Calculated properties

compound; symmetry; functional; result
cubic CsSnBr3; Pm-3m; r2SCAN+rVV10; "crystallographic density Dx 4.24 g/cm³; E_compound − E_competing phases 6 meV/atom; E_coh 3.09 eV atom⁻¹"
BaNaSb; Pnma, No. 62; r2SCAN+rVV10; atomic volume 34.5 Å^3/atom
Zr5Sn3S; P63/mcm; r2SCAN meta-GGA; atomic volume 21.1 Å^3/atom
CdGeO8P2; C2/m, No. 12; r2SCAN meta-GGA; magnetization M 0.00 Bohr magnetons per atom